Computed values

| Compound | Case | Method | Remark | Result |
|---|---|---|---|---|
| amorphous SiO2 with a surface OH density of 4.1 nm⁻² | reaction O-H* + O-Sn(iPr)(NMe2)2* → (O)2Sn(iPr)(NMe2)* + HNMe2 (later ligand exchange; following O-H* + Sn(iPr)(NMe2)3 → O-Sn(iPr)(NMe2)2* + HNMe2; the grafted Sn is bonded to one O of the surface), lateral cell size 1.45 nm² | RPBE//r2SCAN+rVV10 | r2SCAN+rVV10 missed its lab check on barriers; may be largely strain; one patch of a glass that a learned potential made | activation barrier 0.42 eV; reverse barrier (from the adsorbed products) 0.18 eV; overall barrier (largest rise from any state to a later one, desorption included) 0.42 eV |
| Ge(100)-(2×1), with one I on each dimer atom | etch step (*Ge)2(*GeI)GeI + HI(g) → (*Ge)2GeI2 + *GeHI (HI breaking the Ge-Ge dimer bond), 1.28 nm² cell | HSE06-D3(BJ)//r2SCAN+rVV10 | r2SCAN+rVV10 missed its lab check on barriers | activation barrier (from the adsorbed state) 2.32 eV; transition-state energy (relative to the separated reactants) 2.03 eV; reverse barrier 1.21 eV; overall barrier (largest rise from any state to a later one) 2.32 eV |